DFT results

Ta [Im3̄m, no. 229], vacancy-mediated jump of one V solute atom into an adjacent vacant Ta site, jump distance 2.86 Å, fractional displacement (0.5, 0.5, 0.5)
functional: RPBE + a wind-force scattering model
remark: the same calculation in r2SCAN missed its lab check; not relaxed in its magnetic state; its sign is often wrong in transition metals
wind effective charge–resistivity product K for current along the hop direction (negative if the atom is pushed with the electrons): 115 μΩ-cm

W [Im3̄m, no. 229], migration of a substitutional Pt impurity atom into a neighboring V_W, jump distance 2.74 Å, fractional displacement (0.5, 0.5, 0.5)
functional: LAK + a wind-force scattering model
remark: the same calculation in r2SCAN missed its lab check; its sign is often wrong in transition metals
wind effective charge–resistivity product K for current along the hop direction (negative if the atom is pushed with the electrons): -479 μΩ-cm